First-principles data

Zn₃Ni₂Si (Fd3̄m, no. 227) (9 GPa) was studied in DFT (PBE), where its unit cell dimension a equals 10.53 angstrom, its ρ_calc equals 7.783 g/cm3, its average distance from each atom to its closest neighbor equals 2.372 angstrom, its shortest Zn–neighbor distance in the first coordination shell equals 2.445 angstrom, its maximum distance from Zn to its first-shell neighbors equals 2.799 angstrom and its change in cell volume equals -5.725 %. Experimentally, Zn3Ni2Si (eta (unfilled Ti2Ni type), Fd-3m) at ambient pressure has a = 10.718 Å.
A sheet of WMoS4 (-1.5% biaxial strain in its plane) was studied in LDA+SOC, where its ionization potential equals 5.9 eV.
Within RPBE, Ni₃Co₃Fe₂ (P4mm, no. 99) is found to have a DOS within ~0.2 eV of EF of 0.749 states/eV per atom, a spin polarization near the Fermi level of -58.36 % and a maximum local spin moment of 2.686 μB.
LuScSi2O7 (C2) (+1.5% biaxial strain in the (001) plane) was studied in vdW-DF-cx, where its me* equals 2.16 m₀.
BiK₂SbTe₄ (C2/m, no. 12) was studied in DFT (PBEsol), where its G_VRH equals 15.98 GPa, its E_Hill equals 40.29 GPa, its polycrystalline Poisson's ratio ν (Hill average) equals 0.261, its longitudinal wave velocity of the polycrystalline aggregate equals 3.024 km s⁻¹ and its shear sound speed (polycrystalline) equals 1.720 km s⁻¹.
Within SevenNet-l3i5 (machine-learned potential), Ca₄BaSi₃ (P4/mmm, no. 123) (remark: without LO-TO splitting) is found to have a highest Γ-point phonon frequency of 331 cm-1.
Si₅GeN₈ (Cc, no. 9) was studied in DFT (PBEsol), where its volume equals 11 Å3/atom.
Ga3ScO6 (Cm) (-2.4% biaxial strain in the (001) plane) was studied in MACE-MPA-0 (machine-learned potential), where its ΔE vs. the undeformed cell equals 12.54 meV per atom and its half-trace of the in-plane stress tensor (compression negative) equals -7.338 GPa.